Simulation summary

[DFT (PBE)] GaAlP2 (space group P3m1), (11-20) surface, 9.7 Å film: average nearest-neighbor distance ⟨dNN⟩ = 2.351 Å, slab thickness between the outermost nuclei = 8.105 Å, minimum interatomic distance = 2.309 Å
[DFT (PBEsol)] CoMnN2(11-20) surface (space group R3m, no. 160), 7.4 Å slab (remark: doubtful): average nearest-neighbor distance ⟨dNN⟩ = 1.758 Å, slab thickness between the outermost nuclei = 6.197 Å, minimum interatomic distance = 1.678 Å